DFT results

formula, space group, case, functional, remark, result
Ni2PtCoSi4, "P21/m, no. 11", -, revPBE, -, density of electronic states g(E) within roughly 0.4 eV on either side of the Fermi level 0.306 states/eV per atom
Nb2VN3, "P-3m1, no. 164", keeping the TiNb2N3 lattice, PBE, -, density of electronic states g(E) within roughly 0.4 eV on either side of the Fermi level 0.693 states/eV per atom; DOS spin polarization near EF 17.68 %; largest local spin magnetic moment μ_spin 0.574 μB
Cr3W2Ta3N4, "P4mm, no. 99", -, r²SCAN, -, density of electronic states g(E) within roughly 0.4 eV on either side of the Fermi level 0.346 states/eV per atom
CuIn2O4, Fd-3m, -, PBEsol, "doubtful: a missing or small moment may come from starting with too little spin, or none", density of electronic states g(E) within roughly 0.4 eV on either side of the Fermi level 0.629 states/eV per atom